| Formula | Case | Method | Remark | Energy of adsorption of the unreacted species (exothermic taken as negative) [eV] | ΔE_rxn (separated reactants → separated products, best site found) [eV] | net energy change for adsorption plus surface reaction, starting from separated reactants and excluding product desorption [eV] |
|---|---|---|---|---|---|---|
| (101) face of α-cristobalite (SiO₂) bearing 4.9 single silanols (≡Si–OH) per square nanometre | reaction O-Pd(acac)* + HCOOH → O-Pd(O2CH)* + Hacac (co-reactant's ligand exchange; following O-H* + Pd(acac)2 → O-Pd(acac)* + Hacac; the grafted Pd is bonded to one O and one OH of the surface), cell area 1.63 nm² | r2SCAN+rVV10 | not checked against measurements | -0.94 | 0.91 | 0.39 |